With DFT (r2SCAN), we obtain for a RbEr2Cu3S5(130) slab (Cmcm) (Cu-terminated, with Rb beneath) (remark: 4f levels left out) a tensile surface stress averaged over directions of 0.4 N/m.
With DFT (r2SCAN), we obtain for a EuPd2Si2(103) slab (I4/mmm) (Pd-terminated, with Si beneath) a tensile surface stress averaged over directions of 0.0 N/m.
With r²SCAN+rVV10, we obtain for a CsP7(010) slab (Pbcm) (P-terminated, with 2 P beneath) a tensile surface stress averaged over directions of 0.1 N/m.
Calculations on an Ag2GaAlO4(11-20) slab (P-3m1) (Ag2GaAlO4-terminated, with Ag2GaAlO4 beneath) with DFT (r2SCAN) yield a tensile surface stress averaged over directions of 1.1 N/m.
Calculations on a Fe6Si(0001) slab (R-3m) (terminated by a half-occupied layer of Si, with Fe beneath) with DFT (r2SCAN) yield a tensile surface stress averaged over directions of 1.7 N/m.
Calculations on a MgZn2-type ScRe2(10-10) slab (Sc2Re-terminated, with 2 Re beneath) with DFT (r2SCAN) yield a tensile surface stress averaged over directions of 2.0 N/m.
Calculations on a Ca2ZnSi3(111) slab (Fmmm) (ZnSi-terminated, with 2 Ca beneath) with DFT (r2SCAN) yield a tensile surface stress averaged over directions of 0.8 N/m.
Calculations on a 3R-CaSi2(0001) slab (R-3m) (terminated by a half-occupied layer of Ca, with Si beneath) with DFT (r2SCAN) yield a tensile surface stress averaged over directions of 0.4 N/m.
With DFT (r2SCAN), we obtain for a ScAl3(0001) slab (R-3m) (ScAl3-terminated, with ScAl3 beneath) a tensile surface stress averaged over directions of 2.3 N/m.
Calculations on an YCo2Si(001) slab (Cmcm) (YCo2Si-terminated, with YCo2Si beneath) with DFT (r2SCAN) yield a tensile surface stress averaged over directions of 1.1 N/m.
Calculations on the (001) surface of In3SbS6 (P21/m) (ending in S over In, S and In) with r²SCAN+rVV10 yield a tensile surface stress averaged over directions of 0.3 N/m.
Calculations on the (010) surface of Cs2In2(Te4O10)(TeO3)2 (P-1) (ending in Te over O) with DFT (r2SCAN) yield a tensile surface stress averaged over directions of 0.3 N/m.
With DFT (r2SCAN), we obtain for the (101) surface of Au2In (I4/mmm) (ending in half a plane of In over Au) a tensile surface stress averaged over directions of 1.1 N/m.
Calculations on a CaPtAl(101) slab (Pnma) (Ca-terminated, with Pt beneath) with DFT (r2SCAN) yield a tensile surface stress averaged over directions of 1.3 N/m.
With DFT (r2SCAN), we obtain for the (110) surface of LaCr4Al8 (I4/mmm) (ending in half a plane of LaCr2 over 2 Al) a tensile surface stress averaged over directions of 0.6 N/m.
With DFT (r2SCAN), we obtain for a TmFe2O4(01-15) slab (R-3m) (Fe-terminated, with O, O and Tm beneath) a tensile surface stress averaged over directions of 1.0 N/m.
Calculations on the (100) surface of TaRuPd2 (P4/mmm) (ending in half a plane of RuPd over TaPd) with DFT (r2SCAN) yield a tensile surface stress averaged over directions of 2.2 N/m.
Calculations on an AgSiF5(11-1) slab (C2/c) (Ag-terminated, with F beneath) with DFT (r2SCAN) yield a tensile surface stress averaged over directions of -0.2 N/m.
With DFT (r2SCAN), we obtain for a rock-salt GaTe(110) slab (Fm-3m) (terminated by a half-occupied layer of GaTe, with GaTe beneath) a tensile surface stress averaged over directions of 1.0 N/m.
Calculations on the (110) surface of HfTi7N8 (Fm-3m) (ending in half a plane of Ti4N4 over HfTi3N4) with DFT (r2SCAN) yield a tensile surface stress averaged over directions of 0.1 N/m.
With DFT (r2SCAN), we obtain for a TiWN2(100) slab (P4/mmm) (terminated by a half-occupied layer of WN, with TiN beneath) a tensile surface stress averaged over directions of 4.3 N/m.
Calculations on the (11-4) surface of Ti3V2O9 (C2/c) (ending in 2 O (out of Ti2O9) over Ti2O7 (out of Ti2O9) and Ti2V4) with r²SCAN+U yield a tensile surface stress averaged over directions of 0.4 N/m.
With DFT (r2SCAN), we obtain for the (100) surface of Ti6Ni7Al16 (Fm-3m) (ending in half a plane of Ni over Ti) a tensile surface stress averaged over directions of 0.7 N/m.
Calculations on a Cr2P5O16(100) slab (P2/c) (terminated by a half-occupied layer of O, with a half-occupied layer of O and O beneath) with DFT (r2SCAN) yield a tensile surface stress averaged over directions of -0.1 N/m.